solid Fe(tmeda)(hfac)2, molecular crystal, space group C2/c, Z = 2 in the primitive cell | rev-vdW-DF2 | lowest Γ-point optical phonon wavenumber: 14 cm^-1
solid Sn3(Me)6S3, molecular crystal, space group P21/c, Z = 8 in the primitive cell | rev-vdW-DF2 | lowest Γ-point optical phonon wavenumber: 1 cm^-1
solid Mo(C4H7)(C5H5)(CO)2 (C4H7 has SMILES C=C([CH2-])C), molecular solid in P21/c, primitive cell of 4 formula units, assumed to pack like the corresponding chromium compound | rev-vdW-DF2 | lowest Γ-point optical phonon wavenumber: 36 cm^-1